{"formula": "aqueous oxidation of the Si-Si bond of SiF-Si at a corner of a ten-atom cage cut from silicon and capped with H, as on a (111) face (a cluster model of silicon) by HO2⁻", "case": "3 extra explicit H2O, [etchant] = 1 M, multistep oxidation, not the lowest path found", "xc": "LC-ωPBE-D3(BJ)/SMD//B3LYP-D4", "remark": "this method missed its lab check", "ΔG‡(25 °C, largest rise from reactants or any earlier minimum) [kJ mol⁻¹]": 103.9}
{"formula": "Si-F hydrolysis of Si(OSiH3)3-F (fluorinated SiO2 cluster model, aqueous, NH3-assisted)", "case": "associative pathway, 3 additional explicit waters, etchant concentration 1 mol/L", "xc": "ωB97M-V/C-PCM//B3LYP-D4", "remark": "this method missed its lab check", "ΔG‡(25 °C, largest rise from reactants or any earlier minimum) [kJ mol⁻¹]": 51.7, "log10 k (Eyring, per bond, k in s⁻¹, 25 °C, 1 M etchant)": 3.7}
{"formula": "the aqueous cleavage of the B-O bond of B(OH)F-OSi(OH)3 (a cluster model of borosilicate glass) by F⁻", "case": "3 further explicit waters, etchant at 1 mol/L, an alternative to the lowest path found, associative path", "xc": "r²SCAN-D4/SMD//B3LYP-D4", "remark": "this method missed its lab check", "ΔG‡(25 °C, largest rise from reactants or any earlier minimum) [kJ mol⁻¹]": 87.9}
{"formula": "the aqueous cleavage of the Si-H bond of Si(OH)F2-H by HF", "case": "3 further explicit waters, etchant at 1 mol/L, associative path", "xc": "DLPNO-CCSD(T)/CBS//B3LYP-D4 plus ωB97M-V/SMD solvation", "remark": "this method missed its lab check", "ΔG‡(25 °C, largest rise from reactants or any earlier minimum) [kJ mol⁻¹]": 69.3, "log10 k (Eyring, per bond, k in s⁻¹, 25 °C, 1 M etchant)": 0.6}
{"formula": "Si–N bond-breaking reaction of Si(NH2)2F-NHSiH3 (a cluster representing silicon nitride) with HF and acetic acid in water", "case": "3 additional explicit water molecules, 1 M preassociated etchant, associative pathway", "xc": "PBE0-D3(BJ)/SMD//B3LYP-D4", "remark": "this method missed its lab check; probably overstates the barrier, as another protonated group would leave first; ωB97M-V's Si-N barriers are far below those from measured etch rates", "overall free-energy barrier ΔG‡ (25 °C, largest climb from the reactants or any earlier minimum, even an off-pathway one) [kJ mol⁻¹]": 45.8, "log₁₀(k_TST/s⁻¹) per bond (25 °C, [preassociated etchant] = 1 M)": 4.8}
{"formula": "the aqueous cleavage of the Si-N bond of Si(NH2)3-NHSiH3 (a cluster model of silicon nitride) by H2F3⁻", "case": "3 further explicit waters, etchant at 1 mol/L, associative path", "xc": "r²SCAN-D4/SMD//B3LYP-D4", "remark": "this method missed its lab check; probably overstates the barrier, as another protonated group would leave first; ωB97M-V's Si-N barriers are far below those from measured etch rates", "ΔG‡(25 °C, largest rise from reactants or any earlier minimum) [kJ mol⁻¹]": 34.6, "log10 k (Eyring, per bond, k in s⁻¹, 25 °C, 1 M etchant)": 6.7}
{"formula": "scission of the Si-N bond of Si(NH2)2F-NHSiH3 (a Si3N4 model cluster) by HF2⁻ in aqueous solution", "case": "3 additional explicit waters, etchant concentration 1 mol/L, associative mechanism, alternative to the lowest-energy path located", "xc": "DLPNO-CCSD(T)/CBS//B3LYP-D4 plus ωB97M-V/SMD solvation", "remark": "this method missed its lab check; ωB97M-V's Si-N barriers are far below those from measured etch rates", "ΔG‡(25 °C, largest rise from reactants or any earlier minimum) [kJ mol⁻¹]": 74.7}
{"formula": "the aqueous cleavage of the Si-O bond of Si(OH)F2-OH by water", "case": "3 further explicit waters, in pure water, associative path", "xc": "ωB97M-V/SMD//B3LYP-D4", "remark": "this method missed its lab check; a lower path may exist", "ΔG‡(25 °C, largest rise from reactants or any earlier minimum) [kJ mol⁻¹]": 68.8, "lg(k/s⁻¹) per bond from Eyring theory in pure H2O at 25 °C": 0.7}
{"formula": "aqueous cleavage of the Si-O bond of Si(OH)-O at a corner of the prism Si6O9, on the edge between its two triangles, whose other corners bear H (a cluster model of SiO2) by acid hydrolysis with H3O⁺", "case": "3 additional explicit waters, etchant concentration 1 mol/L, associative mechanism, alternative to the lowest-energy path located", "xc": "ωB97M-V/SMD//B3LYP-D4", "remark": "this method missed its lab check; probably too high, as the hydronium must stay beside the bond", "ΔG‡(25 °C, largest rise from reactants or any earlier minimum) [kJ mol⁻¹]": 106.9}
{"formula": "breaking of the Ge-O bond in a cluster model of GeO2, GeCl3-OGeH3, on reaction with HF in the aqueous phase", "case": "associative pathway, 3 additional explicit waters, etchant concentration 1 mol/L", "xc": "ωB97M-V/SMD//B3LYP-D4", "remark": "this method missed its lab check", "ΔG‡(25 °C, largest rise from reactants or any earlier minimum) [kJ mol⁻¹]": 42.9, "log10 k (Eyring, per bond, k in s⁻¹, 25 °C, 1 M etchant)": 5.3, "log_10 of the per-bond second-order Eyring rate constant (M⁻¹ s⁻¹) at 25 °C in the dilute limit": 5.3}
{"formula": "aqueous cleavage of the Si-O bond of Si(OH)2-O in the ring Si(OH)2O(Si(OH)2O)2 (a cluster model of strained SiO2) by HF", "case": "associative pathway, 3 additional explicit waters, etchant concentration 1 mol/L", "xc": "LC-ωPBE-D3(BJ)/SMD//B3LYP-D4", "remark": "this method missed its lab check", "ΔG‡(25 °C, largest rise from reactants or any earlier minimum) [kJ mol⁻¹]": 50.1, "log10 k (Eyring, per bond, k in s⁻¹, 25 °C, 1 M etchant)": 4.0}
{"formula": "aqueous-phase reaction of HF2⁻ with the hydrogen-terminated Si10 cage that cleaves the SiF-Si bond at a corner representing the (111) surface", "case": "associative pathway, 3 additional explicit waters, etchant concentration 1 mol/L", "xc": "ωB97M-V/SMD//B3LYP-D4", "remark": "this method missed its lab check", "ΔG‡(25 °C, largest rise from reactants or any earlier minimum) [kJ mol⁻¹]": 84.2, "log10 k (Eyring, per bond, k in s⁻¹, 25 °C, 1 M etchant)": -2.0, "log_10 of the per-bond second-order Eyring rate constant (M⁻¹ s⁻¹) at 25 °C in the dilute limit": -2.0}
{"formula": "silicon nitride wet-etch step in which aqueous HF with HCl breaks the Si-N bond of the model cluster Si(NH2)3-NHSiH3", "case": "associative mechanism, not the lowest pathway located, 3 additional explicit waters, preformed etchant complex at 1 mol/L", "xc": "PBE0-D3(BJ)/SMD//B3LYP-D4", "remark": "this method missed its lab check; ωB97M-V's Si-N barriers are far below those from measured etch rates", "ΔG‡(25 °C, largest rise from reactants or any earlier minimum) [kJ mol⁻¹]": 54.4}
{"formula": "aqueous oxidation of the Si-B bond of SiH2(OH)-BH3⁻ (a cluster model of boron-doped silicon) by HO2⁻", "case": "one-step oxidation, [etchant] = 1 M, 3 extra explicit H2O", "xc": "LC-ωPBE-D3(BJ)/SMD//B3LYP-D4", "remark": "this method missed its lab check; continuum solvation is poor at so high a charge", "ΔG‡(25 °C, largest rise from reactants or any earlier minimum) [kJ mol⁻¹]": 110.7, "log10 k (Eyring, per bond, k in s⁻¹, 25 °C, 1 M etchant)": -6.6}
{"formula": "reaction Si(SiH3)2(OH)-SiH3 + H2O (Si-Si cleavage, aqueous, Si cluster model)", "case": "+2 explicit H2O, pure H2O, direct, no adduct", "xc": "DLPNO-CCSD(T)/CBS//B3LYP-D4 plus ωB97M-V/SMD solvation", "remark": "this method missed its lab check", "ΔG‡(25 °C, largest rise from reactants or any earlier minimum) [kJ mol⁻¹]": 136.9, "lg(k/s⁻¹) per bond from Eyring theory in pure H2O at 25 °C": -11.2}
{"formula": "the aqueous oxidation of the Si-Si bond of SiH(GeH3)2-SiH3 (a cluster model of SiGe) by H2O2", "case": "3 further explicit waters, etchant at 1 mol/L, an alternative to the lowest path found, multistep oxidation", "xc": "ωB97M-V/SMD//B3LYP-D4", "remark": "this method missed its lab check", "ΔG‡(25 °C, largest rise from reactants or any earlier minimum) [kJ mol⁻¹]": 134.3}
{"formula": "the aqueous cleavage of the Si-O bond of SiF3-OSiH3 (a cluster model of SiO2) by F⁻", "case": "3 further explicit waters, etchant at 1 mol/L, an alternative to the lowest path found, associative path", "xc": "r²SCAN-D4/SMD//B3LYP-D4", "remark": "this method missed its lab check; rough, as a constrained structure stands in for a saddle", "ΔG‡(25 °C, largest rise from reactants or any earlier minimum) [kJ mol⁻¹]": 43.3}
{"formula": "oxidative attack of H2O2 on the Si–Si bond of Si(SiH3)2(OH)–SiH3 (a cluster representing silicon) in water", "case": "1 further explicit water, etchant at 1 mol/L, an alternative to the lowest path found, one-step oxidation", "xc": "PBE0-D3(BJ)/SMD//B3LYP-D4", "remark": "this method missed its lab check", "ΔG‡(25 °C, largest rise from reactants or any earlier minimum) [kJ mol⁻¹]": 116.4}
{"formula": "splitting of the Ge-Ge bond by NH3 under aqueous conditions in the GeH2(GeH3)-GeH3 cluster representing germanium", "case": "3 additional explicit waters, etchant concentration 1 mol/L, direct mechanism with no adduct formation, alternative to the lowest-energy path located", "xc": "LC-ωPBE-D3(BJ)/SMD//B3LYP-D4", "remark": "this method missed its lab check; rough, as a constrained structure stands in for a saddle; ωB97M-V's barriers for Ge and SiGe are far above those from measured etch rates", "ΔG‡(25 °C, largest rise from reactants or any earlier minimum) [kJ mol⁻¹]": 159.0}
{"formula": "aqueous Ge-H scission on germanium (GeH(GeH3)2-H cluster) with F⁻ as the etching species", "case": "explicit solvation by 2 extra waters, 1 molar etchant, direct channel, not via an adduct", "xc": "ωB97M-V/SMD//B3LYP-D4", "remark": "this method missed its lab check; ωB97M-V's barriers for Ge and SiGe are far above those from measured etch rates", "ΔG‡(25 °C, largest rise from reactants or any earlier minimum) [kJ mol⁻¹]": 165.4, "log10 k (Eyring, per bond, k in s⁻¹, 25 °C, 1 M etchant)": -16.2, "log_10 of the per-bond second-order Eyring rate constant (M⁻¹ s⁻¹) at 25 °C in the dilute limit": -16.2}
{"formula": "the aqueous cleavage of the Si-Ge bond of SiH(GeH3)(SiH3)-GeH3 (a cluster model of SiGe) by HF", "case": "3 further explicit waters, etchant at 1 mol/L, associative path", "xc": "ωB97M-V/C-PCM//B3LYP-D4", "remark": "this method missed its lab check; ωB97M-V's barriers for Ge and SiGe are far above those from measured etch rates", "ΔG‡(25 °C, largest rise from reactants or any earlier minimum) [kJ mol⁻¹]": 119.5, "log10 k (Eyring, per bond, k in s⁻¹, 25 °C, 1 M etchant)": -8.1}
{"formula": "F⁻-induced Si–O scission of SiF3-OSi(NH2)3 (SiON cluster model) in water", "case": "associative pathway, 3 additional explicit waters, etchant concentration 1 mol/L", "xc": "ωB97M-V/SMD//B3LYP-D4", "remark": "this method missed its lab check", "ΔG‡(25 °C, largest rise from reactants or any earlier minimum) [kJ mol⁻¹]": 50.1, "log10 k (Eyring, per bond, k in s⁻¹, 25 °C, 1 M etchant)": 4.0}
{"formula": "splitting of the germanium–oxygen bond of Ge(OH)3-OSi(OH)3, a cluster mimicking the oxide formed from SiGe, by a water molecule in aqueous solution", "case": "model with 3 extra explicit waters, reacting associatively in pure water", "xc": "ωB97M-V/C-PCM//B3LYP-D4", "remark": "this method missed its lab check", "ΔG‡(25 °C, largest rise from reactants or any earlier minimum) [kJ mol⁻¹]": 56.6, "lg(k/s⁻¹) per bond from Eyring theory in pure H2O at 25 °C": 2.9}
{"formula": "Si–Si bond breaking by F⁻ attack on Si(SiH3)2(OH)-SiH3 in water (cluster model for Si)", "case": "associative pathway, 2 additional explicit waters, etchant concentration 1 mol/L", "xc": "LC-ωPBE-D3(BJ)/SMD//B3LYP-D4", "remark": "this method missed its lab check", "ΔG‡(25 °C, largest rise from reactants or any earlier minimum) [kJ mol⁻¹]": 67.5, "log10 k (Eyring, per bond, k in s⁻¹, 25 °C, 1 M etchant)": 1.0}
{"formula": "the aqueous cleavage of the Ti-N bond of Ti(OOH)(OH)2-NHTi(OH)3 (a cluster model of titanium nitride in peroxide) by acid hydrolysis with H3O⁺", "case": "3 further explicit waters, etchant at 1 mol/L, hydrolysis", "xc": "PBE0-D3(BJ)/SMD//B3LYP-D4", "remark": "this method missed its lab check; the metal has fewer neighbors than in many solids, so may react far more easily than its film; the metal may hold too few waters; ωB97M-V's barriers on metals are below measured ones; forms with a further bridge, which can be much lower, were left out", "ΔG‡(25 °C, largest rise from reactants or any earlier minimum) [kJ mol⁻¹]": 32.0, "log10 k (Eyring, per bond, k in s⁻¹, 25 °C, 1 M etchant)": 7.2}
{"formula": "H3PO4-assisted water attack on Si(SiH3)3–F (molecular model of halogen-etched silicon) with Si–F bond rupture in aqueous solution", "case": "explicit solvation by 3 extra waters, 1 molar etchant, direct channel, not via an adduct", "xc": "LC-ωPBE-D3(BJ)/SMD//B3LYP-D4", "remark": "this method missed its lab check", "ΔG‡(25 °C, largest rise from reactants or any earlier minimum) [kJ mol⁻¹]": 66.6, "log10 k (Eyring, per bond, k in s⁻¹, 25 °C, 1 M etchant)": 1.1}
{"formula": "reaction Si(OH)3-SiH3 + H2O (Si-Si cleavage, aqueous, Si cluster model)", "case": "model with 2 extra explicit waters, reacting associatively in pure water", "xc": "ωB97M-V/SMD//B3LYP-D4", "remark": "this method missed its lab check", "ΔG‡(25 °C, largest rise from reactants or any earlier minimum) [kJ mol⁻¹]": 95.9, "lg(k/s⁻¹) per bond from Eyring theory in pure H2O at 25 °C": -4.0}
{"formula": "oxidation of the SiGe model compound Si(GeH3)F2–H at the Si–H bond with HO2⁻ in aqueous solution", "case": "multistep oxidation in 1 M etchant with 3 extra explicit solvent waters", "xc": "PBE0-D3(BJ)/SMD//B3LYP-D4", "remark": "this method missed its lab check", "ΔG‡(25 °C, largest rise from reactants or any earlier minimum) [kJ mol⁻¹]": 53.3, "log10 k (Eyring, per bond, k in s⁻¹, 25 °C, 1 M etchant)": 3.5}
{"formula": "the aqueous cleavage of the Si-O bond of SiF3-OSi(OH)F2 (a cluster model of SiO2) by H3PO4", "case": "3 further explicit waters, etchant at 1 mol/L, associative path", "xc": "ωB97M-V/SMD//B3LYP-D4", "remark": "this method missed its lab check", "ΔG‡(25 °C, largest rise from reactants or any earlier minimum) [kJ mol⁻¹]": 47.6, "log10 k (Eyring, per bond, k in s⁻¹, 25 °C, 1 M etchant)": 4.5, "log_10 of the per-bond second-order Eyring rate constant (M⁻¹ s⁻¹) at 25 °C in the dilute limit": 6.5}
{"formula": "Ge-Ge scission by HF2⁻(aq) (Ge model cluster: GeH(GeH3)(OH)-GeH3)", "case": "3 additional explicit waters, etchant concentration 1 mol/L, associative mechanism, alternative to the lowest-energy path located", "xc": "ωB97M-V/C-PCM//B3LYP-D4", "remark": "this method missed its lab check; rough, as a constrained structure stands in for a saddle; ωB97M-V's barriers for Ge and SiGe are far above those from measured etch rates", "ΔG‡(25 °C, largest rise from reactants or any earlier minimum) [kJ mol⁻¹]": 121.1}
{"formula": "Si–N scission of a water-solvated silicon nitride cluster (Si(NHSiH3)F2-NHSiH3) by HF in combination with the H3O⁺ cation", "case": "3 additional explicit water molecules, 1 M preassociated etchant, associative pathway", "xc": "r²SCAN-D4/SMD//B3LYP-D4", "remark": "this method missed its lab check; ωB97M-V's Si-N barriers are far below those from measured etch rates", "ΔG‡(25 °C, largest rise from reactants or any earlier minimum) [kJ mol⁻¹]": 48.5, "log₁₀(k_TST/s⁻¹) per bond (25 °C, [preassociated etchant] = 1 M)": 4.3}
{"formula": "GeH(GeH3)2-H oxidation at the Ge-H bond (Ge cluster model, oxidant: H2SO5, solvent: water)", "case": "3 additional explicit water molecules, 1 M preassociated etchant, single-step oxidation", "xc": "r²SCAN-D4/SMD//B3LYP-D4", "remark": "this method missed its lab check; B3LYP-D4 and ωB97M-V disagree, so the saddle may be misplaced; ωB97M-V's barriers for Ge and SiGe are far above those from measured etch rates", "ΔG‡(25 °C, largest rise from reactants or any earlier minimum) [kJ mol⁻¹]": 62.1, "log₁₀(k_TST/s⁻¹) per bond (25 °C, [preassociated etchant] = 1 M)": 1.9}